{"formula": "aqueous-phase Si–H scission of Si(OH)F2-H by HF", "case": "explicit solvation by 3 further H2O, 1 mol dm⁻³ etchant, associative mechanism as an alternative to the lowest route found", "xc": "LC-ωPBE-D3(BJ)/SMD//B3LYP-D4", "remark": "this method missed its lab check", "activation free energy at 25 °C (largest rise from the reactants or any earlier minimum) [kJ/mol]": 72.2}
{"formula": "an isolated pair of neutral B and S atoms", "case": "lowest electronic state found, classical scattering by the repulsive part of the potential, by centre-of-mass energy", "xc": "scalar-relativistic ωB97M-V", "remark": "not checked against measurements", "momentum-transfer cross section at 100 eV [Å²]": 1.87, "momentum-transfer cross section at 300 eV [Å²]": 0.906, "momentum-transfer cross section at 1000 eV [Å²]": 0.364, "momentum-transfer cross section at 3000 eV [Å²]": 0.130}
{"formula": "bare Ru(0001)", "case": "surface Ru atom (bonded to 9 Ru, and to O of the adsorbate; level with the adsorbate-free surface's top heavy atom) beside reacted AlMe2(OiPr) (split into C4H10AlO (on Ru) and CH3 (on Ru)), coverage 0.99 per nm²", "xc": "r2SCAN+rVV10", "remark": "other products may be lower", "shortest Ru–Ru bond length [Å]": 2.59, "largest bonded Ru–Ru distance [Å]": 2.76, "bond length between surface Ru and adsorbate O [Å]": 2.16}
{"formula": "Al,Y-codoped polar orthorhombic (Pca2_1) ZrO2 with Al on 3.12% and Y on 3.12% of the cation sites and compensating vacancies on 1.56% of the O sites", "case": "no applied stress, one SQS realization with cell contents Zr30AlYO63", "xc": "r2SCAN+rVV10", "remark": "not checked against measurements", "a [Å]": 5.275, "cell parameter b [Å]": 5.070, "c lattice parameter [Å]": 5.100}
{"formula": "gaseous TaMeCl3", "case": "name: trichloro(methyl)tantalum", "xc": "ωB97M-V//ωB97X-D3(BJ)", "remark": "a ground state's spin is unsure", "Ta 5d character of the excess-electron orbital in the relaxed anion [%]": 75, "Cl 3p character of the excess-electron orbital in the relaxed anion [%]": 16, "proportion of the added electron's orbital lying outside the occupied shells of the free atoms at the optimized anion geometry [%]": 7, "RMS radius of the excess-electron orbital in the relaxed anion [Å]": 1.6}
{"formula": "reaction TiCpCl3* + H* → TiCpCl2* + HCl* on Si-terminated C54-TiSi2(111)", "xc": "harmonic transition-state theory on RPBE//rev-vdW-DF2", "remark": "only an estimate, as no saddle converged", "log₁₀(k1/s⁻¹), forward step, per site with θ = 1 for each adsorbed reactant, T = 200 °C": -4.5, "log₁₀(k1/s⁻¹), forward step, per site with θ = 1 for each adsorbed reactant, T = 300 °C": -1.6, "log₁₀(k1/s⁻¹), forward step, per site with θ = 1 for each adsorbed reactant, T = 400 °C": 0.5, "base-10 logarithm of the per-site reverse rate constant in s⁻¹ at 300 °C and unit coverages": 6.3}
{"formula": "free-standing (111) slab of monoclinic (P21/c) ZrO2 with 4 cation layers", "case": "bare surfaces", "xc": "r2SCAN+rVV10", "remark": "not checked against measurements", "⟨d_bond⟩ in cation layer 1 from the surface (both faces averaged) [Å]": 2.116, "⟨d_bond⟩ in cation layer 2 from the surface (both faces averaged) [Å]": 2.138}
{"formula": "abstraction reaction CuI(g) + CH3(g) → Cu(g) + CH3I(g)", "xc": "PW6B95-D3(BJ)//ωB97X-D3(BJ)", "remark": "the same calculation in ωB97M-V missed its lab check on activation energies; the saddle lies below the separated products", "H(TS) − H(separated reactants) at 298 K on the doublet (S = 1/2) surface [kJ/mol]": 7.7}
{"formula": "oxygen vacancy near the a-HfO2/a-In3GaZn2O8 interface", "case": "0.0 Å into the amorphous HfO2 from interface 2, total charge +2, reaction: H in the O vacancy + H on a nearby anion → the vacancy + H2", "xc": "r2SCAN + transition-state theory with a kT/h prefactor", "remark": "one path at one site in one model; the reactants have a lower arrangement; not checked against measurements", "lg(kf/s⁻¹), ZPE-corrected, at 125 °C": 10.3, "lg(kf/s⁻¹), ZPE-corrected, at 400 °C": 11.6}
{"formula": "cyclo[CH2CH2CH2CH2CH2CH2] adsorbed on Mo/N-terminated β-Mo2N(001)", "xc": "detailed balance with unit sticking on optB88-vdW//rev-vdW-DF2", "remark": "the same calculation in rev-vdW-DF2 missed its lab check on binding energies", "log₁₀ of the desorption rate coefficient in s⁻¹ at 200 °C": 7.1, "log₁₀ of the desorption rate coefficient in s⁻¹ at 300 °C": 8.5, "log₁₀ of the desorption rate coefficient in s⁻¹ at 400 °C": 9.5}
{"formula": "amorphous In-Ga oxide (In:Ga = 3:1)", "case": "In atom (bonded to 5 O; 3.56 Å from the defect) at an O vacancy holding one H (charge -1; as H on metal; the missing O was bonded to 3 In and 1 Ga; nearest metals In at 2.0 Å, Ga at 2.1 Å, In at 2.5 Å, In at 3.3 Å and In at 3.6 Å)", "xc": "HSE06 on r2SCAN geometries", "remark": "such values missed their lab check, which had only other elements; a learned potential made the glass; it may ionize in a larger cell; metals trap two of the electrons, and in HSE06 such forms are almost never as stable as charge +1; includes a lasting rearrangement of the glass", "indium-115 quadrupolar coupling C_Q [MHz]": 289}
{"formula": "Si(001)-(2×1):H surface with SB steps of the nonrebonded type, bare only at the reaction site", "case": "reaction SiCl4(g) → SiCl3* + Cl* (dissociative adsorption) at two neighbouring atoms of a step's edge (bare Si and bare Si), cell cross-section 4.73 nm² parallel to the surface", "xc": "transition-state theory on r2SCAN+rVV10", "remark": "this method missed its lab check on barriers; a spin crossing wasn't calculated", "lg(r/s⁻¹) per free surface site, gas → TS, 1 Torr, 400 °C": -3.1, "lg(r/s⁻¹) per free surface site, gas → TS, 1 Torr, 600 °C": -1.9, "lg(r/s⁻¹) per free surface site, gas → TS, 1 Torr, 800 °C": -1.1, "lg(r/s⁻¹) per free surface site, gas → TS, 1 Torr, 1000 °C": -0.5, "log10 of the rate constant in s⁻¹ from the adsorbed state at 400 °C": 5.3, "log10 of the rate constant in s⁻¹ from the adsorbed state at 600 °C": 6.9}
{"formula": "HfCl4 adsorbed on bare θ-TaN(0001), ending in Ta", "case": "coverage 1.12 per nm², intact", "xc": "rev-vdW-DF2", "remark": "the same calculation in r2SCAN+rVV10 missed its lab check; partly dissociated, with a bond stretched by over 18%; the surface is metastable, as it has a lower form; at best metastable, as a reacted form is lower in r2SCAN+rVV10", "Ead (negative values indicate attraction to the surface) [eV]": -3.24}
{"formula": "process CHClBr(g) + e⁻ → CClBr(g) + H⁺(g) + 2e⁻", "xc": "B2GP-PLYP-D3(BJ)//ωB97X-D3(BJ)", "remark": "not checked against measurements", "thermochemical threshold at 0 K [eV]": 17.29}
{"formula": "B4 Al0.83Sc0.17N with 4.17% cation deficiency and 4.17% nitrogen deficiency in the form of charge-compensating vacancies", "case": "no applied stress, one SQS realization with cell contents Al38Sc8N46", "xc": "GGA-PBEsol", "c-axis longitudinal speed of sound under open-circuit conditions [km/s]": 8.55}
{"formula": "ZB gallium monoarsenide", "case": "As-site O complexed with a Ga vacancy (OAs–VGa), charge -1, spin 1/2, about Cs symmetry, nucleus: As with 4 Ga at 2.45 to 2.47 Å, 4.16 Å from the atom with the most spin, mean of 2 alike, the lower in isotropic coupling's size of 2 such", "xc": "PBEsol on HSE06 geometries", "Voronoi atomic spin population ρ [electrons]": 0.021}